First-principles data

- BaPd (Cmcm), (010) surface, ending in Ba over Pd: r²SCAN E_vac − E_F 2.05 eV
- tetragonal Zr4NbC4 (I4/m), (110) slab, Nb termination above ZrC: r²SCAN E_vac − E_F 2.78 eV